Calculations on the gas-phase reaction between MoO₂Br₂ and H₂S yielding the addition product MoO(OH)(SH)Br₂ with ωB97X-D3(BJ) yield a Hirshfeld charge on the Mo in the first reactant of 0.83 e, a H-S distance (reacting bond in the second reactant) of 1.34 Å and a H-S Mayer bond order (reacting bond in the second reactant) of 0.99. Calculations on an O atom (bonded to 1 In, 1 Ga and 2 Zn; 2.84 Å from the defect) at an O vacancy holding one H (charge -1; as H on metal; the missing O was bonded to 2 In and 2 Zn; nearest metals In at 1.4 Å, In at 2.3 Å, Zn at 2.4 Å, Zn at 3.1 Å and Zn at 3.1 Å) in amorphous indium gallium zinc oxide with an atomic ratio of In:Ga:Zn = 2:1:3 with DFT (r2SCAN) (remark: not checked against measurements; a learned potential made the glass; it may ionize in a larger cell; metals trap two of the electrons, and in HSE06 such forms are almost never as stable as charge +1; without the cell's charged background, about 0.2 eV higher per unit of positive charge; with the core hole its sign may differ) yield an initial-state O 1s binding-energy shift (relative to its element's mean in the defect-free film) of 0.47 eV and an initial-state O 1s binding-energy shift (relative to the same atom without the defect) of -0.08 eV. With hybrid DFT (HSE06), we obtain for W on Hf's site next to interstitial O in monoclinic HfO2 [P21/c] (charge +1, spin 1/2, about C1 symmetry, nucleus: O with 3 Hf at 2.03 to 2.17 Å, 2.58 Å from the atom with the most spin) (remark: this charge is never the stable one) a principal ¹⁷O hyperfine value (smallest in size) of -1.86 MHz, a principal ¹⁷O hyperfine value (middle in size) of -1.91 MHz, a principal ¹⁷O hyperfine value (largest in size) of -16.3 MHz and a core-polarization part of the isotropic ¹⁷O hyperfine coupling of 3.79 MHz. With r2SCAN with HSE06 band edges, we obtain for Nb on Sc's site in cubic Sc2O3 [Ia-3] (on the 8a site with 6 O neighbours at a mean 2.12 Å) (remark: such peaks were too low in GaN) an emission peak if radiative (hole capture at charge +1) of 2.67 eV.